DFT results

When the Ag-doped (10-11)[1-210] symmetric tilt grain boundary in hcp Ru (substituting for Ru, 1.52 solute atoms per nm²) is calculated with r²SCAN, the minimum Ag-Ru distance is 2.65 Å, the Bader charge on the silver solute is -0.09 e and the increase in normal expansion over the pure, solute-free grain boundary is 0.03 Å.